Calculated properties

Compound & Symmetry & Method & Result \\
\hline
Hf6ON2 & P-31m & r2SCAN & ħω_p (r²SCAN) 2.66 eV; r2SCAN resistivity of a square wire of width 8 nm at 300 K 127.8 uOhm cm; ρ$_{ph}$(77 K) from Ziman's formula with r2SCAN 15.85 uOhm cm; electron transport lifetime τ$_{tr}$ at 300 K (Drude model, r2SCAN) 6.3 fs; phonon-limited temperature coefficient of resistivity α (r2SCAN, 300 K) 0.392 % per K; maximum-to-minimum directional resistivity ratio from the r²SCAN functional 1.03 \\
Mn$_{3}$Ta & P3m1 & r2SCAN+DMFT at 600 K with a fixed double counting & relative change in resistivity for a tenfold reduction in the assumed scattering rate 14 %; paramagnetic PF (DMFT, 600 K) 0.2 μW/(cm K²); electronic thermal conductivity κ$_{e}$ in the paramagnetic state at 600 K from DMFT 13.3 W/mK \\